Calculated properties

ZrO2(-111) (monoclinic, hydroxylated, bridging OH at 4.5 nm⁻²), surface Zr atom (bonded to 6 O, and to N of the adsorbate; 1.5 Å below the adsorbate-free surface's top heavy atom; one of 2 alike) beside intact adsorbed ZrCp(NMe2)3, adsorbed at an areal density of 0.75/nm² / r2SCAN+rVV10 (remark: partly dissociated, with a bond stretched by over 18%; a bond of the surface opens) / smallest bond length d(Zr–O): 2.08 Å / largest bonded Zr–O distance: 2.29 Å / substrate–adsorbate bond distance d(Zr–N): 2.55 Å